* melt-quenched amorphous InGaZnO4 (quench rate 3 K/ps), H on metal at interstitial H (charge -1): r²SCAN (remark: such values missed their lab check, which had only other elements; a learned potential made the glass; most sites include a lasting rearrangement of the glass; most sites probably have a lower form) size of the quadrupole coupling C_Q of ²H (mean over the 5 sites where it's bonded to 1 In and 1 Zn) 0.056 MHz, size of the quadrupole coupling C_Q of ²H (mean over the 3 sites where it's bonded to 1 In and 2 Zn) 0.034 MHz, size of the quadrupole coupling C_Q of ²H (mean over the 4 sites where it's bonded to 2 Zn) 0.046 MHz